First-principles data

entrance-channel complex of the gas-phase SiH₂Cl₂ + N₂H₄ → SiH₂ClNHNH₂ + HCl protolysis, S = 0; PW6B95-D3(BJ)//ωB97X-D3(BJ) (remark: not checked against measurements); enthalpy change from the free reactants at 298 K -24.5 kJ/mol